First-principles data

Ga₄N₂AsSb (space group P4̄m2) by MS-B86bl → formation energy per atom 0.10 eV per atom
Ni₈AuCuSn₂ (space group P3m1) by DFT (PBEsol) → a-axis lattice constant 4.122 angstrom, lattice parameter c 10.15 angstrom, density 10.76 g/cm^3, mean nearest-neighbour (NN) spacing 2.510 angstrom
VMn₃Se₆ (space group R3̄) by HSE06 hybrid DFT → maximum local spin moment 4.347 μB
Ta₄Nb₃W (space group P4/mmm), [100] axis strained uniaxially by -0.8% by DFT (PBEsol) → density of states within about 0.2 eV of the Fermi energy 1.221 states/eV per atom, energy relative to the unstrained structure 0.777 meV atom⁻¹, uniaxial stress (+ tensile, − compressive) -1.480 GPa
SiIBr2 (space group C2/m) by HSE06+D3 → calculated energy gap 4.46 eV
BaRh2Sb2 (space group I4/mmm) by PET-MAD-S 1.6 (machine-learned potential) → average volume per atom 25.2 Å³ per atom
InNbO4 (space group P2/c), -2% biaxial strain in the (001) plane by GLLB-SC → calculated energy gap 5.90 eV
ZrNb2Pt (space group Ama2), at 1.5 GPa by PET-MAD-S 1.6 (machine-learned potential) → average volume per atom 18.0 Å³ per atom